{"compound": "Si: the Si(001) surface with 1 As, 2 B and 2 H added, structure 00c74e", "method": "r2SCAN meta-GGA", "E − E_start [eV]": -1.25}